Calculated properties

## Ga₃PAs₂(110) slab (C222₁), 5.3 Å slab
HISS+SOC results
remark: doubtful: the cells may differ in a second way, such as a distortion that only some of them made, so their differences needn't come from the stated change
electron affinity (EA): 3.2 eV

## Ru₂RhAl₃(10-10) slab (P-3m1), 7.3 Å slab
PET-OMat-S (machine-learned potential) results
surface formation energy: 2.5 J/m^2

## NbPt₈(001) slab (I4/mmm), 3.9 Å slab
DFT-r2SCAN results
work function Φ: 5.6 eV

## HgGeS(11-20) slab (P3m1), 8.9 Å slab
DFT (LDA) results
E_vac − E_VBM: 5.3 eV

## NbRu₂Fe (Fm-3m)
PBEsol+DMFT results
largest paramagnetic-state d-shell local moment at long times: 2.832 μB
highest instantaneous on-site magnetic moment of the d electrons: 2.996 μB

## WNi7 (P-6m2), Mn substituting for Ni (site 3 of 3), 1 in 21
DFT-r2SCAN results
spin polarization near the Fermi level: -24.32 %
largest single-site spin moment (m_max): 3.411 μB

## TiRh3 (Pm-3m), Cu substituting for Ti, 1 in 8
SOGGA results
remark: doubtful: it includes the strain energy of another functional's geometry
ΔE_sub: 3.2 eV

## ordered Hf₀.₄Zr₀.₆Se₁.₄Te₀.₆ (Cm), freestanding sheet, 2 ML
v2-sregTM results
electron affinity (EA): 5.1 eV

## half-Heusler MnPtSn (F-43m)
DFT-r2SCAN results
average DOS within approximately ±0.4 eV of the Fermi level: 0.522 states/eV per atom
spin polarization near the Fermi level: -15.98 %
Voigt–Reuss–Hill shear modulus: 31.63 GPa
Hill-averaged Young's modulus: 87.11 GPa
second-order elastic constant C11: 154.1 GPa
second-order elastic constant C12: 99.67 GPa

## 1T-VS₂ (P-3m1), Sn atom occupying a S lattice site (Sn_{S}), site fraction 1/18
rVV10 results
ΔE_sub: 0.8 eV

## IrZnIn₂ (P6₃/mmc), neutral Ir-on-In antisite (Ir_{In}), 32-atom supercell, referenced to the pure elements
DFT-r2SCAN results
ΔEf: 0.5 eV

## ZrSeHI (R3m), freestanding sheet, 2 ML
DFT (LDA) results
computed Eg: 0.2 eV

## CdSnZn₂O₄ (Pm), neutral Zn-on-Sn antisite (Zn_{Sn}), 32-atom supercell, referenced to the pure elements
DFT (LDA) results
remark: doubtful: it includes the strain energy of another functional's geometry
ΔEf: 1.0 eV

## ordered ZnSe₀.₅Te₀.₅ (P3m1), neutral Zn monovacancy (V_{Zn}) (site 6 of 8), 48-atom supercell
DFT-r2SCAN results
remark: doubtful
M_tot per cell: 0.222 μB
largest single-site spin moment (m_max): 0.042 μB

## Li₂O (Pnma), Se atom occupying an O lattice site (Se_{O}), site fraction 1/16
SCAN results
computed maximum gap around the Fermi energy: 5.721 eV
computed gap between the highest occupied and lowest unoccupied levels: 5.721 eV
measured: undoped Li2O (Fm-3m): band gap 8.0 eV (single crystal)

## VWMo2Si8 (Cmm2), (010) surface, 3.9 Å film
PET-OMat-S (machine-learned potential) results
surface formation energy: 2.2 J/m^2

## FeCo8 (I4/mmm)
PBEsol+DMFT results
largest paramagnetic-state d-shell local moment at long times: 1.702 μB
highest instantaneous on-site magnetic moment of the d electrons: 2.348 μB
quasiparticle mass enhancement: 2.296

## AuBi₂Te(11-20) slab (R-3m), 8.3 Å slab
DFT-r2SCAN results
average DOS within approximately ±0.2 eV of the Fermi level: 0.513 states/eV per atom

## InGeTe₃ (P-31m), freestanding sheet, 4 ML
r2SCAN+D3(BJ) results
mean NN distance: 2.628 Å
distance between the outermost atomic planes: 25.31 Å
average layer-to-layer distance: 7.171 Å

## LaGa₃(100) slab (C2/m), 10.9 Å slab
PBEsol+D3(BJ) results
average DOS within approximately ±0.2 eV of the Fermi level: 0.385 states/eV per atom

## RhNi (I41/amd), (100) surface, 9.0 Å film
DFT-HSE06 results
remark: doubtful: the cells may be in different spin or electronic states, so their differences needn't come from the stated change
work function Φ: 5.1 eV

## YMn2Si2 (I4/mmm)
DFT-PBEsol results
unit cell dimension a: 3.844 Å
c-axis lattice parameter: 10.23 Å
theoretical density: 5.601 g/cm^3
mean NN distance: 2.464 Å
min. internuclear distance: 2.334 Å
measured: a = 3.943, c = 10.51 Å (ThCr2Si2 type, powder, 293 K, neutron diffraction), density 5.18 g/cm³ (ThCr2Si2 type, powder, 293 K, from lattice constants, neutron diffraction)

## La₂Pt₃NiAl₄ (P-4m2), neutral interstitial Pt (Ptᵢ), 30-atom supercell
DFT-PBEsol results
average DOS within approximately ±0.4 eV of the Fermi level: 0.668 states/eV per atom

## Mg₃CdZn₂S₆ (R3m), neutral Zn monovacancy (V_{Zn}) (site 1 of 2), 48-atom supercell
DFT-HSE06 results
computed maximum gap around the Fermi energy: 2.242 eV
computed gap between the highest occupied and lowest unoccupied levels: 0.396 eV
M_tot per cell: 2 μB
largest single-site spin moment (m_max): 0.384 μB